r2SCAN+D3(BJ) gives Al<sub>5</sub>H<sub>9</sub> (#107) a direction-averaged hole mass m<sub>h</sub> (harmonic mean) of 1.113 m_0 and a median energy of optical transitions of 5.157 eV.

GLLB-SC gives monoclinic CaGe<sub>2</sub>O<sub>5</sub> (at 8 GPa) a direction-averaged hole mass m<sub>h</sub> (harmonic mean) of 2.938 m_0.

rev-vdW-DF2 gives chromium sulfide chloride (#59) (+1% biaxial strain in the (001) plane, other dimensions held) (remark: doubtful: the gap is so narrow that the bands may be inverted) a direction-averaged hole mass m<sub>h</sub> (harmonic mean) of 0.381 m_0.

PBEsol predicts that LiTlO (#59) (remark: doubtful) has a direction-averaged hole mass m<sub>h</sub> (harmonic mean) of 0.553 m_0.

GLLB-SC predicts that BeCd<sub>4</sub>S<sub>5</sub> (#82) (+2.25% biaxial strain in the (001) plane) has a direction-averaged hole mass m<sub>h</sub> (harmonic mean) of 0.483 m_0.

HSE06+D3 gives C7H3F2As (P21/m) (at 4 GPa) (remark: doubtful) a direction-averaged hole mass m<sub>h</sub> (harmonic mean) of 1.895 m_0.

r²SCAN gives β-magnesium pyrovanadate (+3% biaxial strain in the (001) plane, other dimensions held) (remark: doubtful) a direction-averaged hole mass m<sub>h</sub> (harmonic mean) of 3.405 m_0.

rVV10 gives C<sub>24</sub>H<sub>14</sub>N<sub>2</sub>O<sub>2</sub>S<sub>2</sub> (#14) (remark: doubtful) a direction-averaged hole mass m<sub>h</sub> (harmonic mean) of 2.821 m_0.

WC predicts that Ca<sub>2</sub>ScO<sub>3</sub>F (#129) has a direction-averaged hole mass m<sub>h</sub> (harmonic mean) of 1.601 m_0.

PBEsol predicts that AlSiO<sub>3</sub> (#162) (-1% uniaxial strain along [1-100]) has a direction-averaged hole mass m<sub>h</sub> (harmonic mean) of 0.815 m_0, a strain energy per atom of 1.061 meV atom⁻¹ and an axial stress under uniaxial loading (tensile positive) of -3.161 GPa.

r²SCAN gives BaSeI (Immm) (remark: doubtful) a direction-averaged hole mass m<sub>h</sub> (harmonic mean) of 2.446 m_0.

TASK gives ordered AlP<sub>0.6</sub>As<sub>0.4</sub> (#5) a direction-averaged hole mass m<sub>h</sub> (harmonic mean) of 0.362 m_0.

r²SCAN gives β-NaFeO2-type magnesium silicon nitride a direction-averaged hole mass m<sub>h</sub> (harmonic mean) of 1.405 m_0.

PBEsol gives Be<sub>2</sub>Cd<sub>3</sub>SSe<sub>4</sub> (#119) (-1.5% biaxial strain in the (001) plane) a direction-averaged hole mass m<sub>h</sub> (harmonic mean) of 0.260 m_0, a strain energy per atom of 2.446 meV atom⁻¹ and an average in-plane stress (tensile positive) of -1.081 GPa.

SG4 predicts that ilmenite-type ZnSiO3 (R-3) (+2% biaxial strain in the (10-10) plane) has a direction-averaged hole mass m<sub>h</sub> (harmonic mean) of 1.638 m_0.

r2SCAN+D3(BJ) gives germanium tetrabromide (#121) (at 6 GPa) (remark: doubtful) a direction-averaged hole mass m<sub>h</sub> (harmonic mean) of 0.675 m_0.

LDA predicts that AsGaO<sub>3</sub> (#99) has a direction-averaged hole mass m<sub>h</sub> (harmonic mean) of 0.983 m_0.

rev-vdW-DF2 predicts that scandium oxyiodide (#59) has a direction-averaged hole mass m<sub>h</sub> (harmonic mean) of 0.907 m_0, a Hill-averaged shear modulus G<sub>H</sub> of 23.33 GPa, an E<sub>Hill</sub> of 57.58 GPa and a Voigt-Reuss-Hill Poisson ratio ν<sub>VRH</sub> of 0.234.

r2SCAN+rVV10 gives C<sub>10</sub>H<sub>8</sub>BrP<sub>3</sub>O<sub>2</sub> (#11) a direction-averaged hole mass m<sub>h</sub> (harmonic mean) of 4.054 m_0.

r²SCAN predicts that ordered K<sub>0.25</sub>Na<sub>0.75</sub>I (#65) has a direction-averaged hole mass m<sub>h</sub> (harmonic mean) of 0.921 m_0.

r²SCAN gives GdY3Al4O12 (Pm) (remark: doubtful) a direction-averaged hole mass m<sub>h</sub> (harmonic mean) of 1.077 m_0.

rSCAN gives yttrium oxytelluride (#139) (+2% biaxial strain in the (110) plane) a direction-averaged hole mass m<sub>h</sub> (harmonic mean) of 0.437 m_0, a strain energy per atom of 8.046 meV atom⁻¹ and an average in-plane stress (tensile positive) of 3.335 GPa.

HSE06+D3 predicts that monochlorosilane (#36) (at 1 GPa) (remark: doubtful) has a direction-averaged hole mass m<sub>h</sub> (harmonic mean) of 1.404 m_0.

r2SCAN+rVV10 gives PbSnS2 (Amm2) (on the lattice of PbSnSe2) (remark: doubtful) a direction-averaged hole mass m<sub>h</sub> (harmonic mean) of 0.321 m_0.